Computed values

formula; space group; case; functional; work function [eV]; measured
modified-fluorite ruthenium(IV) oxide(111); -; -; r2SCAN; 5.67; RuO2 (P42/mnm): work function 4.9 eV
Fe5Ir4; I4/mmm; (211) surface; r2SCAN; 4.66; -
YRuAl intermetallic; Pnma; (101)-oriented surface; r2SCAN+rVV10; 3.31; -
palladium boride Pd5B; P21/c; (021)-oriented surface; RPBE; 4.42; -
ScNiP; Pnma; (101) surface, no spin; PBEsol; 3.19; -
scandium bismuth sulfide Sc3Bi2S; Immm; (010)-oriented surface; r2SCAN; 3.56; -
terbium iron silicide TbFeSi2; P21/m; (111)-oriented surface; r2SCAN; 4.11; -
niobium molybdenum silicide NbMo4Si3; I4/mcm; (111)-oriented surface; r2SCAN; 4.26; -
lithium yttrium silicide LiY2Si2; P4/mbm; (201)-oriented surface; r2SCAN; 3.69; -
titanium telluride TiTe5; Cmcm; (010)-oriented surface; optB86b-vdW; 4.64; -
bismuth selenide Bi3Se4; R-3m; (0001)-oriented surface; rev-vdW-DF2; 4.86; -
molybdenum ruthenium phosphide MoRu3P2; Pmc21; (120)-oriented surface; r2SCAN; 4.44; -
CoIr4 intermetallic; I4/m; (310)-oriented surface; r2SCAN; 5.35; -
CsPt intermetallic; P63/mmc; (11-20)-oriented surface; r2SCAN; 2.17; -
Nb5Si3B(0001); P63/mcm; -; PBEsol; 3.63; -
La5IrPb2; Pbam; (100) surface; r2SCAN+rVV10; 2.63; -
protactinium manganese silicide PaMnSi2; Pnma; (101)-oriented surface; r2SCAN+rVV10; 3.83; -
titanium molybdenum nitride TiMoN2; P63/mmc; (10-10)-oriented surface; r2SCAN; 4.43; -
NiCu2Zn; P4/mmm; (221) surface, no spin; r2SCAN; 4.59; -
cerium tetraboride(201); P4/mbm; -; PBEsol; 3.43; -
Sc3SbS(112); Pnma; -; r2SCAN+rVV10; 3.14; -
La2AgIn8; P4/mmm; (113) surface; r2SCAN; 3.81; -
calcium nickel silicide Ca2Ni3Si5; Ibam; (121)-oriented surface, spin polarization neglected; r2SCAN; 3.00; -
V2Mo13; P-1; (113) surface; r2SCAN; 4.54; -
NbMoBC; Cmcm; (111) surface; r2SCAN; 4.16; -
YRh3 intermetallic; P63/mmc; (11-24)-oriented surface; r2SCAN+rVV10; 4.18; -
Ti2TcIr intermetallic; Fm-3m; (331)-oriented surface; r2SCAN+rVV10; 4.19; -
μ-Nb7Ni6(01-12); -; -; r2SCAN; 4.34; -
Zr2NiAl3; R-3m; (12-32) surface; r2SCAN; 3.90; -
Ir3Ge; I4/mcm; (112) surface; r2SCAN; 5.04; -
barium tungsten oxide BaW2O6; Cmcm; (110)-oriented surface; r2SCAN; 2.39; -
zirconium niobium nitride ZrNbN2; P63/mmc; (10-10)-oriented surface; r2SCAN; 3.26; -